- clean (111) surface of copper, surface Cu atom (bonded to 9 Cu, and to O of the adsorbate; 0.1 Å above the adsorbate-free surface's top heavy atom) beside intact adsorbed H2O, surface coverage 1.14 nm⁻²: RPBE ΔSCF on r2SCAN+rVV10 geometries Cu 2p3/2 core-level binding energy relative to EF (calibrated against one experimental peak) 932.43 eV, XPS chemical shift of Cu 2p3/2 from the substrate component -0.38 eV
- Sr-doped rock-salt MgO (1 Sr replacing Mg in 16 formula units), stress-free, space group Im-3m: r2SCAN+rVV10 (remark: not checked against measurements) mean bond distance around Mg 2.118 Å, shortest Mg bond length 1.966 Å, effective coordination number (ECN) of magnesium 5.9, Δr_max(Mg) from the ideal site 0.06 Å, mean bond distance around Sr 2.304 Å, shortest Sr bond length 2.304 Å
- an isolated pair of neutral Zn and Xe atoms, lowest electronic state found: scalar-relativistic r2SCAN E_HOMO at R = 2.2 Å -4.34 eV, E_HOMO at R = 2.4 Å -4.68 eV, E_HOMO at R = 2.6 Å -5.02 eV, E_HOMO at R = 2.8 Å -5.32 eV, E_HOMO at R = 3 Å -5.57 eV, E_HOMO at R = 3.25 Å -5.81 eV
- Al₀.₂₅Ga₀.₇₅N grown pseudomorphically on GaN(0001), Ga atom (bonded to 3 N at 1.93 to 1.94 Å; 2.0 Å from the defect's centre; 1.6 Å into the GaN from the interface at the N face (000-1) of GaN) at an N vacancy (charge +1; 0.9 Å into the GaN from the interface at the N face (000-1) of GaN) in a stack: HSE06 ΔSCF (remark: atoms' shifts narrowly missed their lab check; one small model of the interface; the alloy is an ordered stand-in) Ga 2p core-level shift (CLS) from the mean binding energy inside the GaN in the absence of the defect 0.54 eV